DFT results

Crystal & Space group & Functional & Remark & Total energy with respect to the P43212 structure [meV atom⁻¹] \\
\hline
R8 germanium & No. 148 & PBEsol & doubtful: it includes the strain energy of another functional's geometry & 0.52 \\
beta-quartz silicon(IV) oxide & - & non-SCC DFTB (tight binding) & - & 0.11 \\